Computed values

| formula | space group | system | functional | remark | result |
|---|---|---|---|---|---|
| Sc3ZrC3 | I4132 | - | r²SCAN | the magnetic order is undecided | magnetic moment 0.14 μB/atom |
| TaHO2 | R3m | - | r2SCAN+rVV10 | - | heat of formation -1.85 eV/atom |
| brannerite-type magnesium metavanadate | C2/m, monoclinic | element: V | r2SCAN+U | - | principal EFG component V_zz at V 5.64 10²¹ V/m²; field-gradient asymmetry (V_xx − V_yy)/V_zz at the V nucleus 0.38; vanadium-51 quadrupolar coupling 7.09 MHz; highest ⁵¹V NQR frequency 1.50 MHz |
| Pb2SnO6 | P42/mnm | - | r²SCAN | - | mean atomic volume 13.4 Å^3/atom |
| NaCaPd8Al2 | P4/nmm, tetragonal | - | r²SCAN | - | mean atomic volume 15.8 Å^3/atom |
| rock-salt cesium fluoride | Fm-3m, cubic | - | HSE06 | - | calculated direct band gap 7.49 eV |
| Ni2FeSbO6 | R3, rhombohedral | ion: Cu, by: interstitial, directions: 1 | a learned potential (on structures that it relaxed and DFT didn't) | - | ML-potential diffusion barrier for interstitial copper along the most favourable path 1.40 eV |
| (112) Nd2Ni2In surface | I4_1/amd, tetragonal | no spin | r²SCAN | - | E_vac − E_F 3.40 eV |
| PbY2F8 | C2/m, monoclinic | - | r2SCAN+rVV10 | - | calculated energy band gap 6.33 eV |
| (001) Be2SiC2 surface | P4_2/nmc, tetragonal | - | r²SCAN | - | γ_surf 1.67 J/m² |
| RhOs3Te8 | R-3, rhombohedral | - | r²SCAN | - | heat of formation -0.20 eV/atom |
| AuTh2Nb3O12 | C2/c, monoclinic | - | r²SCAN | - | heat of formation -3.00 eV/atom |